Simulation summary

According to RPBE//rev-vdW-DF2, the reaction Ru(dmbd)(CO)* → Ru(CO)* + dmbd* on Al/Ru-terminated RuAl(110) (dmbd: 2,3-dimethylbutadiene) (remark: close to its periodic image, so may depend on the cell's size) has a reaction barrier measured from the adsorbed reactant of 1.20 eV.
According to RPBE//rev-vdW-DF2, the elementary step HCOOH* → HCOO* + H* on Cl-covered Mo(321) with 7.2 preadsorbed Cl atoms per nm² (supercell area of 1.11 nm²) (remark: the layer rearranges into a higher form than its reference, and a lower one may exist; the reactant is unbound in this method, so this means little; the top lies below the separated reactants or products) has a reaction barrier measured from the adsorbed reactant of -0.02 eV.
At the r²SCAN+rVV10//rev-vdW-DF2 level, ring cleavage of surface-bound cyclo[C(O)CCCHCHCH] to give the open-chain species CCCHCHCHCO* on Ir(100) (remark: the same calculation in rev-vdW-DF2 missed its lab check) shows a reaction barrier measured from the adsorbed reactant of 0.78 eV.
At the optB88-vdW//rev-vdW-DF2 level, the elementary step RuCl₂(CO)₃* → RuCl(CO)₃* + Cl* on B-covered Ru(0001) with 23.6 preadsorbed B atoms per nm² (supercell area of 1.02 nm²) (remark: the same calculation in rev-vdW-DF2 missed its lab check on clean surfaces' barriers; the surface itself rearranges; the layer has a lower arrangement that the search missed; the saddle has no imaginary mode on a rigid slab; the search may have missed a lower arrangement of the layer; further bonds break past the saddle) shows a reaction barrier measured from the adsorbed reactant of 0.29 eV.
At the RPBE//rev-vdW-DF2 level, the elementary step Rh(CH₂CHCH₂)(CO)₂* → Rh(CH₂CHCH)(CO)₂* + H* on NH-covered Rh(211) with 7.5 preadsorbed NH per nm² (supercell area of 1.07 nm²) (remark: the layer rearranges into a higher form than its reference, and a lower one may exist) shows a reaction barrier measured from the adsorbed reactant of 1.20 eV and a transition-state energy relative to the gas-phase reactant of 1.19 eV.